We ran r2SCAN+rVV10 on a (0001) slab in vacuum with 6 cation layers cleaved from bulk wurtzite GaN (space group P6_3mc) (2×2 surface unit cell, area 35 Å², 1 Cl⁻ added to the positively charged face and an equal number of H⁺ to the negatively charged face) (remark: not checked against measurements; without spin, though a triplet is lower in r2SCAN+rVV10; it may have no barrier to the lower form; only metastable) and found that its effective coordination number (ECN) in cation layer 1, counting from the positively polarised face is 3.2, its effective coordination number (ECN) in cation layer 2, counting from the positively polarised face is 3.9, its effective coordination number (ECN) in cation layer 3, counting from the positively polarised face is 3.9, its effective coordination number (ECN) in cation layer 4, counting from the positively polarised face is 3.9, its effective coordination number (ECN) in cation layer 5, counting from the positively polarised face is 3.9 and its effective coordination number (ECN) in cation layer 6, counting from the positively polarised face is 3.8.